r2SCAN+rVV10 predicts that the P21/c monoclinic phase of ZrO2 with Tm dopants at 18.8% of cation sites and charge-neutralizing O vacancies at 4.69% of sites (stress-free, one quasi-random Zr26Tm6O61 cell) (remark: the monoclinic phase is strongly distorted) has a ⟨ε^S⟩, static relative permittivity of 20.0, a smallest principal static relative permittivity, strain-clamped of 18.1, an intermediate principal low-frequency dielectric constant at constant strain, ionic plus electronic of 19.9 and a largest eigenvalue of the static dielectric tensor at fixed strain of 21.9.
LDA predicts that Ce-substituted Pca2₁ Hf0.5Zr0.5O2, 12.5% of cation sites ((111) film at 0% biaxial strain, one quasi-random Hf14Zr14Ce4O64 cell) (remark: not checked against measurements) has a ⟨ε^S⟩, static relative permittivity of 25.7, a through-thickness static dielectric constant at fixed strain of 25.5, a mean electronic dielectric constant of 5.66, a static dielectric constant along the long a axis at fixed strain of 22.2, a clamped static relative permittivity along b of 27.3 and an εcc(0) at fixed strain, c being the polar axis of 27.5.
r2SCAN predicts that Hf0.5Zr0.5O2 in the tetragonal P42/nmc phase with 6.25% titanium substitution on the cation sublattice (clamped to the polar phase's (111) plane at -2% biaxial strain, in its own lowest orientation, one quasi-random Hf15Zr15Ti2O64 cell) (remark: the same calculation in r2SCAN+rVV10 missed its lab check; the tetragonal cell is distorted, and is tetragonal only on average) has a ⟨ε^S⟩, static relative permittivity of 26.2, an out-of-plane static permittivity at fixed strain, fourfold axis about 55° from the film normal of 22.4, a smallest principal static relative permittivity, strain-clamped of 18.0, an intermediate principal low-frequency dielectric constant at constant strain, ionic plus electronic of 24.8 and a largest eigenvalue of the static dielectric tensor at fixed strain of 35.7.
PBEsol gives the P21/c monoclinic phase of ZrO2 with Er dopants at 6.25% of cation sites and charge-neutralizing O vacancies at 1.56% of sites (clamped to the polar phase's (111) plane at +2% biaxial strain, in its own lowest orientation, one quasi-random Zr30Er2O63 cell) (remark: not checked against measurements) a ⟨ε^S⟩, static relative permittivity of 21.5, a clamped static out-of-plane κ for a long axis about 55° and a 2-fold axis about 55° to the film normal, the normal lying in the obtuse angle of 22.0, a mean electronic dielectric constant of 5.37, a smallest principal static relative permittivity, strain-clamped of 18.3, an intermediate principal low-frequency dielectric constant at constant strain, ionic plus electronic of 22.8 and a largest eigenvalue of the static dielectric tensor at fixed strain of 23.4.
LDA predicts that anatase TiO2 with 2 Gd for Ti and 1 O vacancy in 16 formula units (lowest arrangement found, stress-free, space group P1, the ideal anatase cell's axes a ≤ b, single domain at 0 K and fixed strain) (remark: the same calculation in r2SCAN+rVV10 missed its lab check; the anatase cell is probably only metastable; the cell is polar, so this may be a frozen ferroelectric's response) has an orientationally averaged static dielectric constant of 41.0, an εa(0) of 37.4, a static permittivity in the b direction of 64.4 and a static permittivity εc of 21.2.
LDA predicts that SrSnO3 in its perovskite form ((111) film at +2% biaxial strain, space group P21/c, pseudocubic axes a ≤ b ≤ c, single domain at 0 K and fixed strain) (remark: not checked against measurements) has an orientationally averaged static dielectric constant of 16.9, a static εr perpendicular to the film surface of 15.5, an εa(0) of 16.3, a static permittivity in the b direction of 16.3 and a static permittivity εc of 18.1.
r2SCAN+rVV10 predicts that the P21/c monoclinic phase of Hf0.5Zr0.5O2 with In dopants at 18.8% of cation sites and charge-neutralizing O vacancies at 4.69% of sites (stress-free, one quasi-random Hf13Zr13In6O61 cell) has a ⟨ε^S⟩, static relative permittivity of 17.1, a smallest principal static relative permittivity, strain-clamped of 14.6, an intermediate principal low-frequency dielectric constant at constant strain, ionic plus electronic of 17.7 and a largest eigenvalue of the static dielectric tensor at fixed strain of 18.9.
HSE06 predicts that polar orthorhombic (Pca21) HfO2 with Be on 6.25% of the cation sites and compensating vacancies on 3.12% of the O sites (stress-free, one quasi-random Hf30Be2O62 cell) has a ⟨ε^S⟩, static relative permittivity of 21.1, a static dielectric constant along the long a axis at fixed strain of 18.1, a clamped static relative permittivity along b of 22.3 and an εcc(0) at fixed strain, c being the polar axis of 22.9.
r2SCAN gives P21/c ZrO2 co-doped with 6.25% Al and 3.12% Ce on the cation sublattice, charge-compensated by vacancies on 1.56% of O sites (stress-free, one quasi-random Zr29Al2CeO63 cell) a ⟨ε^S⟩, static relative permittivity of 20.7, a smallest principal static relative permittivity, strain-clamped of 17.8, an intermediate principal low-frequency dielectric constant at constant strain, ionic plus electronic of 22.0 and a largest eigenvalue of the static dielectric tensor at fixed strain of 22.4.
r2SCAN+rVV10 predicts that polar Pca2₁ ZrO2 containing Be on 3.12% of cation sites together with compensating O-site vacancies on 1.56% of O sites ((001) film at -2% biaxial strain, one quasi-random Zr31BeO63 cell) (remark: not checked against measurements) has a ⟨ε^S⟩, static relative permittivity of 25.8, a through-thickness static dielectric constant at fixed strain of 32.0, a mean electronic dielectric constant of 4.98, a static dielectric constant along the long a axis at fixed strain of 20.4, a clamped static relative permittivity along b of 25.1 and an εcc(0) at fixed strain, c being the polar axis of 32.0.
PBEsol gives polar Pca2₁ Hf0.5Zr0.5O2 containing Ba on 6.25% of cation sites together with compensating O-site vacancies on 3.12% of O sites ((111) film at -2% biaxial strain, one quasi-random Hf15Zr15Ba2O62 cell) (remark: not checked against measurements) a ⟨ε^S⟩, static relative permittivity of 25.6, a through-thickness static dielectric constant at fixed strain of 29.2, a mean electronic dielectric constant of 5.27, a static dielectric constant along the long a axis at fixed strain of 21.8, a clamped static relative permittivity along b of 23.9 and an εcc(0) at fixed strain, c being the polar axis of 31.1.
r2SCAN+rVV10 gives La–Al co-doped polar o-phase ZrO2 (Pca2_1) with La on 3.12% and Al on 3.12% of cation sites, compensated by vacancies on 1.56% of O sites (stress-free, one quasi-random Zr30LaAlO63 cell) a ⟨ε^S⟩, static relative permittivity of 25.2, a static dielectric constant along the long a axis at fixed strain of 22.2, a clamped static relative permittivity along b of 25.7 and an εcc(0) at fixed strain, c being the polar axis of 27.8.